Formula & Space group & Case & Method & Remark & Result \\
\hline
4H-SiC & - & defect pair of magnesium incorporated on the silicon sublattice and boron incorporated on the silicon sublattice (Mg$_\text{Si}$–B$_\text{Si}$), on two quasi-cubic Si lattice sites, total spin moment 3 μB in the 0 charge state and 2 μB in the -1 charge state, a metastable rather than ground state in the -1 charge state & HISS & the spin is unsure; such values missed their lab check & emission width at 0 K (hole capture at charge -1) 0.38 eV \\
β-Ga$_2$O$_3$ & - & vanadium incorporated on the gallium sublattice, on Ga bonded to 6 O at 2.00 Å on average, magnetization 1 μB per cell at charge +1 and 2 μB per cell at charge 0 & DD-r2SCAN & the host also self-traps holes; such values missed their lab check & emission width at 0 K (hole capture at charge 0) 0.59 eV \\
diamond cubic Si & Fd$\bar{3}$m & defect pair of indium at a substitutional site and aluminum at a substitutional site (In$_\text{Si}$–Al$_\text{Si}$), total spin moment of 0 μB in the 0 charge state and 1 μB in the -1 charge state & HSE06 hybrid DFT & such values missed their lab check & emission width at 0 K (electron capture at charge 0) 0.18 eV; emission width at 0 K (hole capture at charge -1) 0.14 eV \\
cubic diamond (C) & - & tungsten at a substitutional site (W$_\text{C}$), N↑ − N↓ equivalent to 1 μB at q = -1 and 0 μB at q = -2, higher-lying local minimum at q = -1 & r2SCAN meta-GGA & such values missed their lab check & emission width at 0 K (electron capture at charge -1) 0.26 eV; emission width at 0 K (hole capture at charge -2) 0.20 eV \\
monoclinic HfO$_2$ & - & defect pair of an oxygen vacancy and nitrogen incorporated on the oxygen sublattice (V$_\text{O}$–N$_\text{O}$), O sites: CN = 3 to Hf, d$_{avg}$ = 2.08 Å, and CN = 3 to Hf, d$_{avg}$ = 2.08 Å, M = 1 μB (q = +2), 0 μB (q = +1), metastable at q = +1 & DD-r2SCAN & one charge is never the lowest (negative U); the host also self-traps holes; such values missed their lab check & emission width at 0 K (hole capture at charge +1) 0.53 eV \\
wurtzite GaN & P6$_3$mc & defect pair of a gallium vacancy and indium incorporated on the gallium sublattice (V$_\text{Ga}$–In$_\text{Ga}$), N↑ − N↓ equivalent to 2 μB at q = -1 and 1 μB at q = -2, higher-lying local minimum at q = -2 & DD-r2SCAN & such values missed their lab check & emission width at 0 K (electron capture at charge -1) 0.41 eV; emission width at 0 K (hole capture at charge -2) 0.37 eV \\
wurtzite ZnO & P6$_3$mc & defect pair of a zinc vacancy and nitrogen incorporated on the oxygen sublattice (V$_\text{Zn}$–N$_\text{O}$), total spin moment of 2 μB in the -1 charge state and 1 μB in the -2 charge state & r2SCAN meta-GGA & one charge is never the lowest (negative U); such values missed their lab check & emission width at 0 K (hole capture at charge -2) 0.30 eV \\
rhombohedral perovskite LaAlO$_3$ & - & copper incorporated on the aluminum sublattice (Cu$_\text{Al}$), total spin moment of 1 μB in the -1 charge state and 0 μB in the -2 charge state & r2SCAN meta-GGA & such values missed their lab check & emission width at 0 K (hole capture at charge -2) 0.52 eV \\